Relaxed structures from a DFT study of the gas-phase oxygen transfer Rh(EtCp) + N2O → RhO(EtCp) + N2

They can include metastable forms and fragments. Learned potentials proposed many of the starting structures.

A free molecule (7 C, 9 H, 1 O and 1 Rh atoms, singlet), relaxed in ωB97X-D3(BJ):
18
pbc="F F F"
Rh 1.653 0.007 -0.499
C -0.558 0.582 2.222
H -0.656 -0.478 2.506
H -1.089 1.178 2.979
H 0.512 0.843 2.25
C -1.134 0.844 0.831
H -2.208 0.586 0.805
H -1.067 1.917 0.591
C -0.449 0.077 -0.266
C -0.133 0.567 -1.582
H -0.312 1.584 -1.932
C 0.452 -0.488 -2.34
H 0.842 -0.404 -3.353
C 0.538 -1.628 -1.508
H 0.991 -2.583 -1.775
C -0.009 -1.294 -0.227
H -0.087 -1.967 0.626
O 2.713 0.659 0.672

The products' complex (7 C, 9 H, 2 N, 1 O and 1 Rh atoms, triplet), relaxed in ωB97X-D3(BJ):
20
pbc="F F F"
Rh 1.069 -0.477 0.844
C -1.098 2.39 -0.089
H -1.231 3.409 -0.486
H -0.38 2.434 0.744
H -2.071 2.063 0.309
C -0.595 1.45 -1.183
H 0.346 1.837 -1.605
H -1.32 1.416 -2.016
C -0.356 0.037 -0.718
C 0.569 -0.893 -1.323
H 1.26 -0.661 -2.133
C 0.456 -2.123 -0.636
H 1.05 -3.017 -0.82
C -0.579 -1.992 0.351
H -0.901 -2.773 1.039
C -1.119 -0.686 0.268
H -1.925 -0.283 0.879
N 2.226 -1.378 2.274
N 2.835 -1.877 3.032
O 1.764 1.124 1.268

The reactants' complex (7 C, 9 H, 2 N, 1 O and 1 Rh atoms, triplet), relaxed in ωB97X-D3(BJ):
20
pbc="F F F"
Rh 1.333 0.476 -0.242
C -2.191 0.003 -1.289
H -2.174 -1.096 -1.207
H -3.16 0.288 -1.729
H -1.393 0.297 -1.99
C -1.986 0.668 0.071
H -2.046 1.764 -0.037
H -2.811 0.382 0.748
C -0.679 0.325 0.735
C -0.084 -0.974 0.835
H -0.479 -1.891 0.399
C 1.103 -0.868 1.621
H 1.775 -1.687 1.879
C 1.257 0.493 2.011
H 2.055 0.896 2.635
C 0.159 1.234 1.462
H -0.047 2.292 1.621
N 2.5 -0.302 -1.741
N 3.111 -0.857 -2.494
O 3.757 -1.445 -3.29
